Calculated properties

formula & space group & system & method & result \\
\hline
La$_2$Ru$_3$Co & R$\bar{3}$m & point defect Ba$_\text{La}$, on 1 of 8 sublattice sites & DFT-r2SCAN & DOS near E$_F$ (about ±0.4 eV) 0.967 states/eV per atom; spin polarization near the Fermi level -21.45 %; total magnetic moment per cell 4.913 μ_B; largest on-site spin moment 1.735 μ_B \\
Hf$_3$Ta$_2$S$_5$Se$_5$ & P3m1 & point defect Cu$_\text{i}^{0}$, periodic cell with 45 atoms & rVV10 & DOS near E$_F$ (about ±0.4 eV) 0.386 states/eV per atom \\
HfZr2NbN4 & R-3m & - & rVV10 & DOS near E$_F$ (about ±0.4 eV) 0.371 states/eV per atom \\
SrRu$_2$GeAs & I4mm & point defect Sr$_\text{i}^{0}$, periodic cell with 25 atoms & r²SCAN+SOC & DOS near E$_F$ (about ±0.4 eV) 0.386 states/eV per atom \\
Y2PdAg & Fm-3m & - & DFT-r2SCAN & DOS near E$_F$ (about ±0.4 eV) 0.643 states/eV per atom \\
YRhGe & Pnma & neutral H interstitial, 24-atom cell & DFT-HSE06 & DOS near E$_F$ (about ±0.4 eV) 0.353 states/eV per atom \\
InBi & P4/nmm & point defect Re$_\text{In}$, with 25% rhenium & WC & DOS near E$_F$ (about ±0.4 eV) 0.623 states/eV per atom \\
Zr$_3$NbAl$_2$C$_2$ & P3m1 & - & HISS & DOS near E$_F$ (about ±0.4 eV) 0.269 states/eV per atom \\